melt-quenched amorphous InGaZnO4 (quench rate 270 K/ps), Ga atom (bonded to 4 O at 1.84 to 1.89 Å) (the lower in coupling of 2 such), defect-free quenched configuration #1
functional: r2SCAN
remark: such values missed their lab check; a learned potential made the glass
NQCC C_Q for Ga-71: -15.8 MHz
asymmetry parameter of the nuclear quadrupole interaction: 0.76